r²SCAN+rVV10 run on Na₂SmBiSe₄ (P2/m, no. 10) finished: cell volume per atom = 26.3 Å³/atom
DFT (r2SCAN) run on Ca2IrPd3Ge4 (P-4m2) finished: cell volume per atom = 18.4 Å³/atom
r²SCAN+rVV10 run on C₁₅H₁₉NO (P1̄, no. 2) finished: cell volume per atom = 8.4 Å³/atom
DFT (r2SCAN) run on Nb₂Co₂AlBi (I4̄2d, no. 122) finished: cell volume per atom = 17.1 Å³/atom
r²SCAN+rVV10 run on Y₆Rh₂AuTe₃ (C2/m, no. 12) finished: cell volume per atom = 26.7 Å³/atom
r²SCAN+rVV10 run on Cs₂TiSe₄ (C2/m, no. 12) finished: cell volume per atom = 36.1 Å³/atom
DFT (r2SCAN) run on PaPu₆O₁₂ (R3̄, no. 148) finished: cell volume per atom = 15.4 Å³/atom
DFT (r2SCAN) run on PdRhO₃ (Cmmm, no. 65) finished: cell volume per atom = 11.2 Å³/atom
r²SCAN+rVV10 run on Li₂BaSiSe₄ (I4̄2m, no. 121) finished: cell volume per atom = 24.8 Å³/atom
r²SCAN+rVV10 run on SrBi₂S₄ (Cmcm, no. 63) finished: cell volume per atom = 26.0 Å³/atom
DFT (r2SCAN) run on ordered Au₃In₀.₅Al₁.₅ (P2₁/m, no. 11) finished: cell volume per atom = 18.5 Å³/atom
DFT (r2SCAN) run on Fe₂Al (I4₁/amd, no. 141) finished: cell volume per atom = 12.5 Å³/atom